When the (100) facet of beta-tin (I41/amd, no. 141) (8.9 Å film) is calculated with DFT-PBE, the E_surf is 0.38 J/m2. Experiment gives Sn (I41/amd) a mean surface energy of 0.68 J/m² (solid at melting point).